DFT results

compound & space group & method & remark & result \\
\hline
monoclinic BaAgF6 (barium silver fluoride) & C2/m & SevenNet-0 (machine-learned potential) & doubtful & Hill-averaged shear modulus GH 13.46 GPa; Young's modulus (Voigt–Reuss–Hill average) 37.11 GPa; single-crystal elastic constant C11 70.24 GPa; single-crystal elastic constant C12 39.68 GPa; single-crystal elastic constant C13 34.79 GPa; single-crystal elastic constant C33 102.1 GPa \\
orthorhombic BaSrGa4Te8 (barium strontium gallium telluride) & C222 & MACE-MPA-0 (machine-learned potential) & - & Hill-averaged shear modulus GH 14.31 GPa; Young's modulus (Voigt–Reuss–Hill average) 35.32 GPa; largest normal-mode wavenumber at the simulation cell's Brillouin-zone center 212.9 cm^-1; ΔH_mix relative to SrGa2Te4 (Cccm) and BaGa2Te4 (Cccm) 1.298 meV atom⁻¹; Voigt-Reuss-Hill Poisson ratio ν_VRH 0.234; longitudinal sound speed in the polycrystalline material 2.848 km/s \\
CdHg4S2Se3 & Imm2 & PBEsol & - & Hill-averaged shear modulus GH 14.88 GPa; Young's modulus (Voigt–Reuss–Hill average) 40.95 GPa; Voigt-Reuss-Hill Poisson ratio ν_VRH 0.376; longitudinal sound speed in the polycrystalline material 3.176 km/s; polycrystalline shear wave velocity 1.418 km/s; Debye characteristic temperature from elastic data 158.2 K \\
cubic Pd3Ag2S (palladium silver sulfide) & P4132 & PET-OMAD-S (machine-learned potential) & - & Hill-averaged shear modulus GH 31.11 GPa; Young's modulus (Voigt–Reuss–Hill average) 86.41 GPa; single-crystal elastic constant C11 155.6 GPa; single-crystal elastic constant C12 116.2 GPa; single-crystal elastic constant C44 42.30 GPa; Voigt-Reuss-Hill Poisson ratio ν_VRH 0.389 \\
monoclinic Ba2SrCaTe4 (barium strontium calcium telluride) & P2/m & PET-OMat-S (machine-learned potential) & - & Hill-averaged shear modulus GH 18.16 GPa; Young's modulus (Voigt–Reuss–Hill average) 45.44 GPa; Voigt-Reuss-Hill Poisson ratio ν_VRH 0.251 \\
cubic Ir-Ni-Cu-Al compound IrNiCuAl & F-43m & PET-OMat-S (machine-learned potential) & - & Hill-averaged shear modulus GH 59.00 GPa; Young's modulus (Voigt–Reuss–Hill average) 160.8 GPa; single-crystal elastic constant C11 222.5 GPa; single-crystal elastic constant C12 181.6 GPa; single-crystal elastic constant C44 115.6 GPa; Voigt-Reuss-Hill Poisson ratio ν_VRH 0.363 \\
orthorhombic Fe-Co-Ni compound FeCo6Ni5 & Immm & MEAM (force field) & - & Hill-averaged shear modulus GH 91.46 GPa; Young's modulus (Voigt–Reuss–Hill average) 239.1 GPa; Voigt-Reuss-Hill Poisson ratio ν_VRH 0.307; longitudinal sound speed in the polycrystalline material 6.128 km/s; polycrystalline shear wave velocity 3.231 km/s; Debye characteristic temperature from elastic data 482.1 K \\
orthorhombic Zr-Ru-Pd compound Zr6Ru5Pd & Immm & PET-MAD-S 1.6 (machine-learned potential) & - & Hill-averaged shear modulus GH 42.32 GPa; Young's modulus (Voigt–Reuss–Hill average) 115.0 GPa; Voigt-Reuss-Hill Poisson ratio ν_VRH 0.358; longitudinal sound speed in the polycrystalline material 4.608 km/s; polycrystalline shear wave velocity 2.166 km/s; Debye characteristic temperature from elastic data 278.1 K \\
Fe3Co3NiPt & C2/m & EAM (force field) & - & Hill-averaged shear modulus GH 48.19 GPa; Young's modulus (Voigt–Reuss–Hill average) 131.8 GPa; largest normal-mode wavenumber at the simulation cell's Brillouin-zone center 295.2 cm^-1; ΔH_mix relative to Fe3Co3Ni2 (Fmmm) and Fe3Co3Pt2 (Fmmm) 3.698 meV atom⁻¹; Voigt-Reuss-Hill Poisson ratio ν_VRH 0.368; longitudinal sound speed in the polycrystalline material 4.613 km/s \\
tetragonal Nb-Mo compound NbMo8 & I4/mmm & PET-OMAD-S (machine-learned potential) & - & Hill-averaged shear modulus GH 87.28 GPa; Young's modulus (Voigt–Reuss–Hill average) 234.2 GPa; single-crystal elastic constant C11 407.0 GPa; single-crystal elastic constant C12 166.0 GPa; single-crystal elastic constant C13 165.4 GPa; single-crystal elastic constant C33 410.5 GPa \\
rhombohedral La2GaTe (lanthanum gallium telluride) & R-3m & MACE-MPA-0 (machine-learned potential) & - & Hill-averaged shear modulus GH 18.35 GPa; Young's modulus (Voigt–Reuss–Hill average) 48.35 GPa; single-crystal elastic constant C11 63.14 GPa; single-crystal elastic constant C12 26.73 GPa; single-crystal elastic constant C13 37.59 GPa; single-crystal elastic constant C33 70.71 GPa \\
hexagonal Y-Ir-Ni-Al compound Y3Ir2NiAl3 & P-62m & MACE-MPA-0 (machine-learned potential) & - & Hill-averaged shear modulus GH 39.40 GPa; Young's modulus (Voigt–Reuss–Hill average) 103.6 GPa; single-crystal elastic constant C11 126.9 GPa; single-crystal elastic constant C12 60.56 GPa; single-crystal elastic constant C13 82.10 GPa; single-crystal elastic constant C33 145.0 GPa \\
CuAg3In4Te8 & R3m & PET-MAD-S 1.6 (machine-learned potential) & - & Hill-averaged shear modulus GH 11.77 GPa; Young's modulus (Voigt–Reuss–Hill average) 32.03 GPa; single-crystal elastic constant C11 64.20 GPa; single-crystal elastic constant C12 36.58 GPa; single-crystal elastic constant C13 21.84 GPa; single-crystal elastic constant C33 60.19 GPa \\
hexagonal Ni-Pt compound Ni3Pt & P63/mmc & MACE-MPA-0 (machine-learned potential) & - & Hill-averaged shear modulus GH 75.16 GPa; Young's modulus (Voigt–Reuss–Hill average) 201.1 GPa; single-crystal elastic constant C11 327.3 GPa; single-crystal elastic constant C12 171.6 GPa; single-crystal elastic constant C13 132.6 GPa; single-crystal elastic constant C33 330.5 GPa \\
monoclinic SnGePbSi5 & Cm & PET-OMAD-S (machine-learned potential) & - & Hill-averaged shear modulus GH 31.21 GPa; Young's modulus (Voigt–Reuss–Hill average) 80.72 GPa; largest normal-mode wavenumber at the simulation cell's Brillouin-zone center 437.1 cm^-1; Voigt-Reuss-Hill Poisson ratio ν_VRH 0.293; longitudinal sound speed in the polycrystalline material 4.786 km/s; polycrystalline shear wave velocity 2.588 km/s \\
orthorhombic Zr-Mn-Zn-Cu compound ZrMnZn2Cu2 & Imm2 & PET-OMat-S (machine-learned potential) & - & Hill-averaged shear modulus GH 56.08 GPa; Young's modulus (Voigt–Reuss–Hill average) 142.8 GPa; largest normal-mode wavenumber at the simulation cell's Brillouin-zone center 319.6 cm^-1; ΔH_mix relative to ZrMnZn4 (F-43m) and ZrMnCu4 (F-43m) -35.24 meV atom⁻¹; Voigt-Reuss-Hill Poisson ratio ν_VRH 0.273; longitudinal sound speed in the polycrystalline material 4.826 km/s \\